Task: estimate the PET-OMat-S+D3(BJ) (machine-learned potential) result for Mn substituting for Ga in chalcopyrite CuGaTe2 in I-42d (1 in 10).
Answer: energy of substitution 0.49 eV

Q: What does GAM give for Cd on the Mg site (Cd_{Mg}) in MgCN2 in R-3m (1 out of 8)?
A: The energy of substitution is 2.39 eV.

Q: What does PET-OMat-S (machine-learned potential) give for Ga substituting for Al (next to 8 Al and 4 Nb) in Ti2NbAl5 in I4/mmm (1 in 25)?
A: The energy of substitution is 0.14 eV.

Task: estimate the PBEsol result for Mg on the Fe site (Mg_{Fe}) in FeRb3O3 in C2/m (1 out of 6).
Answer: energy of substitution -1.43 eV

Task: estimate the HSE06 result for Tl substituting for Sn in SnSb2Te4 in R-3m (1 in 4) (remark: doubtful: it includes the strain energy of another functional's geometry).
Answer: energy of substitution 0.18 eV

Q: What does HSE06 give for Bi substituting for Te (site 2 of 7) in CdHg6Te7 in Cm (1 in 21)?
A: The energy of substitution is 1.70 eV.

Task: estimate the r²SCAN result for Ga substituting for Zn in Ca2MgZnBi4 in C2 (1 in 4).
Answer: energy of substitution 0.59 eV

Task: estimate the PET-OMat-S (machine-learned potential) result for Pb on the Ag site (Pb_{Ag}) in AlAgCo2 in P-6m2 (1 out of 9).
Answer: energy of substitution 0.37 eV

Task: estimate the r²SCAN result for B on the O site (B_{O}) in Y3MgO in C2/m (1 out of 7).
Answer: energy of substitution 5.86 eV

Q: What does rev-vdW-DF2 give for Ru on the Rh site (Ru_{Rh}) (next to 8 Mg and 4 Rh) in Rh3WMg2 in P4/mmm (1 out of 12) (remark: doubtful: it includes the strain energy of another functional's geometry)?
A: The energy of substitution is 0.72 eV.

Q: What does r²SCAN give for Au substituting for Cu in Pt7Cu2 in P-31m (1 in 6)?
A: The energy of substitution is 0.67 eV.

Q: What does r²SCAN give for Pb on the Nb site (Pb_{Nb}) (14-fold site) in VNb3Ta4 in P4/mmm (1 out of 12)?
A: The energy of substitution is 0.47 eV.